Computed values

Task: estimate the ωB97X-D3(BJ) result for the transition state of the gas-phase protolysis Ru(Me-amd)2(CO)2 + (CH3)3CNH2 → Ru((CH3)3CNH)(Me-amd)(CO)2 + HMe-amd (singlet path; HMe-amd: N,N'-dimethylacetamidine, Me-amd: N,N'-dimethylacetamidinate).
Answer: distance between the Ru and N atoms of the bond being broken 2.13 Å, MBO of the breaking Ru–N bond 0.45, distance between the H and N atoms of the bond being broken 1.41 Å, MBO of the breaking H–N bond 0.43, length of the developing ruthenium–nitrogen bond 2.12 Å and Mayer's bond order for the nascent ruthenium-nitrogen bond 0.55

Q: What does ωB97X-D3(BJ) give for the transition state of the gas-phase protolysis Ru(Me-amd)2(CO)2 + CH3CH(CH3)OH → Ru(CH3CH(CH3)O)(Me-amd)(CO)2 + HMe-amd (singlet path; HMe-amd: N,N'-dimethylacetamidine, Me-amd: N,N'-dimethylacetamidinate)?
A: The distance between the Ru and N atoms of the bond being broken is 2.07 Å, the MBO of the breaking Ru–N bond is 0.72, the distance between the H and O atoms of the bond being broken is 1.00 Å, the MBO of the breaking H–O bond is 0.89, the length of the developing ruthenium–oxygen bond is 2.83 Å and the Mayer's bond order for the nascent ruthenium-oxygen bond is 0.13.